- InGeSe3 (space group No. 162): r²SCAN, on the structure from HSE06, of the electrons alone, at long wavelengths refractive index in r2SCAN 2.621, birefringence in r2SCAN 0.898
- Sr4Ti5Si4O22 (space group C2/m): r²SCAN, on the structure from r²SCAN, of the electrons alone, at long wavelengths refractive index in r2SCAN 1.998, birefringence in r2SCAN 0.192
- KSbS2 (space group No. 15): r²SCAN, on the structure from HSE06+D3, of the electrons alone, at long wavelengths refractive index in r2SCAN 2.367, birefringence in r2SCAN 0.657
- BaAg2SnS4 (space group No. 23): r²SCAN, on the structure from r²SCANh, of the electrons alone, at long wavelengths refractive index in r2SCAN 2.434, birefringence in r2SCAN 0.221